DFT results

compound, space group, system, method, ionisation energy [eV]
rhombohedral Bi2Se3, R-3m, "sheet, 1 layer", PBE+rVV10L, 5.95